GGA-PBEsol run on Pd (Fm-3m) (remark: doubtful) finished: DOS within ~0.4 eV of EF = 1.576 states/eV per atom
GGA-PBE run on Co2Ni2SiGe (Pm, #6), neutral Ni vacancy (V_{Ni}) (next to 5 Co, 3 Ge, 3 Ni and 2 Si), 24-atom host supercell finished: DOS within ~0.4 eV of EF = 0.765 states/eV per atom, spin polarisation of the electronic states near the Fermi level = -20.51 %, net spin magnetic moment per cell = 3.432 Bohr magnetons, maximum site-projected spin moment = 0.571 Bohr magnetons
DFT-LDA run on MoSi2 (molybdenum disilicide) (Fmmm, #69) finished: DOS within ~0.4 eV of EF = 0.130 states/eV per atom
GGA-PBEsol run on Ta2NbIr (Fm-3m), Ti substituting for Nb, 1 in 8 finished: DOS within ~0.4 eV of EF = 0.541 states/eV per atom
DFT-LDA run on CaFe2PAs (I4mm, #107), neutral Fe vacancy (V_{Fe}), 25-atom host supercell finished: DOS within ~0.4 eV of EF = 0.652 states/eV per atom
GGA-PBEsol run on zirconium carbosulfide MAX phase, B substitutional on C (B_{C}), 1 out of 8 finished: DOS within ~0.4 eV of EF = 0.212 states/eV per atom
r²SCAN run on orthorhombic platinum silicide, Al substitutional on Si (Al_{Si}), 6.25% Al-doped finished: DOS within ~0.4 eV of EF = 0.219 states/eV per atom
r²SCAN run on WMo7N8 (Pmm2, #25), neutral N vacancy (V_{N}) (site 3 of 4), 32-atom host supercell finished: DOS within ~0.4 eV of EF = 0.382 states/eV per atom
r²SCAN run on Zr2Ta5C7 (P-1, #2), neutral Zr on the Ta site (Zr_{Ta}) (site 3 of 3), 28-atom host supercell finished: DOS within ~0.4 eV of EF = 0.275 states/eV per atom
GGA-PBE run on Pt2Al3 (P-3m1, #164), neutral Al vacancy (V_{Al}) (6-fold site), 45-atom host supercell finished: DOS within ~0.4 eV of EF = 0.226 states/eV per atom
GGA-PBEsol run on Ti3Co3Si2Ge (P-6, #174) finished: DOS within ~0.4 eV of EF = 0.748 states/eV per atom, maximum site-projected spin moment = 0.000 Bohr magnetons
GGA-PBEsol run on TiMoSi4 (P2/c, #13) finished: DOS within ~0.4 eV of EF = 0.401 states/eV per atom